Simulation summary

LDA predicts that a 2D sheet of iron dichloride has an electron work function of 5.7 eV.
mTASK gives a sheet of MnSeTe (two layers, parallel, Se over Se) (remark: doubtful) an electron work function of 4.6 eV.
LDA gives a 2D sheet of HfBiTe (two layers, parallel, Te over Hf) an electron work function of 4.9 eV.
r2SCAN+rVV10 predicts that a 2D sheet of Ni₂SnTe₂ has an electron work function of 5.1 eV.